Simulation summary

We ran RPA@r²SCAN on intermetallic TaNbNi in Ima2 and found that its energy of mixing from Ta2Ni and Nb2Ni in the I4/mcm structure is 9.042 meV/atom.